DFT results

formula, symmetry, system, method, result
mercury selenide (HgSe), No. 154, -, PET-OMAD-S (machine-learned potential), lowest optical phonon at the zone centre (negative if imaginary) 27.11 cm⁻¹
In4PAs3, No. 25, under biaxial strain of -1.2% in the (001) plane, GGA-PBEsol, volume 27.2 Å³ per atom
Al2AsSb, No. 156, -, r²SCAN+D3(BJ), electron effective mass 0.17 electron masses
NiCoGe2, No. 26, +1% [010] uniaxial strain, GGA-PBE, density of states within about 0.2 eV of the Fermi level 0.342 states/eV per atom